Calculated properties

formula & system & functional & shortest O_ads–Pt_surf bond distance [Å] \\
\hline
acetic acid adsorbed on bare Pt(111) & coverage 0.94 per nm², intact & rev-vdW-DF2 & 2.19 \\